| Formula | Functional | Remark | Energy change when the adatom swaps with a surface atom [eV] |
|---|---|---|---|
| one adsorbed Al atom on an Au(100) substrate | r2SCAN+rVV10 | - | 0.100 |
| a single Co adatom on Ir(110) | PBEsol | - | 0.391 |
| single Co adatom on the Mo_0.75Au_0.25 top layer of Mo(110) | r2SCAN+rVV10 | functionals disagree on its spin; the added element's arrangement is assumed | -0.770 |
| single Mo adatom on one layer of pseudomorphic Ir on Cu(111) | r2SCAN+rVV10 | the added element's arrangement is assumed | 0.347 |